Computed values

Compound	Space group	System	Method	Remark	Result	experiment
Nb2VSi2 (niobium vanadium silicide)	No. 127	neutral vacancy on the Nb sublattice, pure-element reservoirs, 30-atom supercell	r²SCAN	-	defect formation enthalpy ΔH_f 2.93 eV	-
TaAs (tantalum arsenide)	No. 194	(11-20) slab, 10.0 Å thick	r²SCAN	-	WF 4.42 eV	-
Sc5AlN6 (scandium aluminum nitride)	No. 47	neutral vacancy on the Sc sublattice (site 3 of 3), supercell size: 48 atoms	HSE	doubtful: the moment doesn't fit the electron count, so bands are partly filled on this k-mesh	theoretical maximum gap around the Fermi energy 1.279 eV; theoretical energy gap between occupied and unoccupied states 0.000 eV; total spin magnetic moment of the cell 0.750 Bohr magnetons; largest atomic spin magnetic moment 0.267 Bohr magnetons	-
tetragonal InTe	No. 140	P incorporated on the Te sublattice, on 1 of 16 sublattice sites	r²SCAN	-	substitutional energy 1.25 eV	-
Pt3Ni5	Cmmm	-	r²SCAN	-	lattice parameter a 7.201 angstrom; lattice constant b 7.465 angstrom; c 3.734 angstrom	-
Zr2NbTe6 (zirconium niobium telluride)	No. 12	isolated sheet, 1L	LDA	doubtful: it includes the strain energy of another functional's geometry	formation energy per atom -0.62 eV atom⁻¹	-
ZnSe (zinc selenide)	No. 5	-	GW (G0W0 from r²SCAN)	-	theoretical bandgap 1.76 eV	ZnSe (sphalerite, F-43m): band gap = 2.58 eV (at Γ)
Hf-Ti-Al compound HfTi3Al2	No. 164	-	LDA	-	formation energy per atom -0.32 eV atom⁻¹	-
AuAsTe4	No. 12	-	r²SCAN	-	formation energy per atom 0.02 eV atom⁻¹	-
RbC3O3	No. 12	-	r²SCAN	-	onset energy of strong light absorption (abs. coeff. 10/μm) 1.269 eV; R(589 nm) 47.36 %; optical constant n at 589 nm 0.873; extinction coefficient at 589 nm 1.768; optical constant n at 193 nm 1.314; extinction coefficient at 193 nm 0.026	-
Ba-Rh-Ir-Sn compound BaRhIrSn2	No. 119	Cs incorporated on the Ba sublattice, on 1 of 5 sublattice sites	PET-OMat-S (machine-learned potential)	-	substitutional energy 1.96 eV	-
AuAg12Sn6	R-3	neutral O interstitial, 38-atom cell	HISS	-	N(E) within ~0.4 eV of E_F 0.258 states/eV per atom	-
(100)-oriented In5P2As3 surface	No. 119	6.4 Å thick	MVS	-	E_vac − E_CBM 4.46 eV	-
Zr5TaSb2 (zirconium tantalum antimonide)	No. 15	neutral Sb-on-Ta antisite defect, pure-element reservoirs, 32-atom supercell	r²SCAN+SOC	doubtful: it includes the strain energy of another functional's geometry	defect formation enthalpy ΔH_f -2.00 eV	-
BaSrPt8B2 (barium strontium platinum boride)	No. 191	neutral Ba interstitial, supercell size: 36 atoms	AM05	doubtful: a label or description may not fit the structure that was computed	N(E) within ~0.4 eV of E_F 0.467 states/eV per atom	-
K2NaLiPbO4	No. 8	-	GGA-PBEsol	-	formation energy per atom -1.35 eV atom⁻¹	-
W2C	Pbcn	Si substituting for C, 1 in 8	LDA	-	N(E) within ~0.4 eV of E_F 0.510 states/eV per atom	-
Ta2Se3 (tantalum selenide)	No. 11	(010) slab, 5.0 Å thick	r²SCAN	-	specific surface energy 0.71 J/m²	-
CeGaO3	R-3c	-	MVS	-	largest atomic spin magnetic moment 1.099 Bohr magnetons	-
RbCdGeAs2	No. 2	neutral vacancy on the As sublattice (site 4 of 4), supercell size: 40 atoms	AM05	doubtful	theoretical maximum gap around the Fermi energy 0.401 eV	-
V2Se (vanadium selenide)	No. 129	isolated sheet, 1L	HISS+SOC	-	N(E) within ~0.2 eV of E_F 0.446 states/eV per atom	-
VFeCoGa	F-43m	neutral Co vacancy, 32-atom cell	r²SCAN	doubtful	mean outward NN displacement Δr around the defect -0.082 angstrom; displacement d_max of the most displaced host atom 0.100 angstrom	-
MgO (magnesium oxide)	No. 225	-	HSE	-	lattice parameter a 4.199 angstrom	a = 4.2 Å (fcc)
Cs3IrF6 (cesium iridium fluoride)	No. 12	neutral interstitial O atom, pure-element reservoirs, 30-atom supercell	GGA-PBEsol	-	defect formation enthalpy ΔH_f -0.73 eV	-
Sc-Ru-Pt compound Sc3RuPt2	No. 123	(110) slab, 7.0 Å thick	HSE	-	WF 3.91 eV	-
Y3Ag2In	P4/mmm	(101) surface, 13.7 Å film	HSE	-	WF 3.38 eV	-
Fe8Si (iron silicide)	No. 139	-	HISS	-	magnetization M 2.45 μ_B/atom	-
(11-20)-oriented BaZnOS surface	No. 156	6.0 Å thick	r²SCAN	-	specific surface energy 0.52 J/m²	-
Zr-Ti-In compound Zr4TiIn3	No. 139	-	HSE03	-	theoretical bandgap 0.00 eV	-
Hf2PtS4Se2	No. 156	neutral Se-on-S antisite defect (site 1 of 4), pure-element reservoirs, 36-atom supercell	LAK	doubtful: it includes the strain energy of another functional's geometry	defect formation enthalpy ΔH_f 0.68 eV	-
(010)-oriented PbN3Br surface	No. 62	4.2 Å thick	r²SCAN+rVV10	-	theoretical bandgap 3.38 eV	-
(100)-oriented La2ScTe2S2 surface	No. 139	11.9 Å thick	GGA-PBEsol	-	WF 3.23 eV	-